Calculated properties

r²SCAN+rVV10 run on 2H-WTe2, 2D slab, 2 layers thick finished: ionization potential = 4.8 eV
PBEsol run on hexagonal Al2 Pt4 Sc1 Y1 (P-6m2), Ge at the Al position (GeAl), sublattice concentration 1/8 finished: density of states within about 0.4 eV of the Fermi level = 0.492 states/eV per atom
AM05 run on orthorhombic Ga1 Pd2 Sc2 (Immm), (100) surface plane, 8.5 Å thick film (remark: doubtful: it includes the strain energy of another functional's geometry) finished: surface energy = 1.6 J/m²
HSE06 run on tetragonal As1 Co1 Nb4 (P4/mcc), (101) surface plane, 3.9 Å thick film finished: work function = 4.1 eV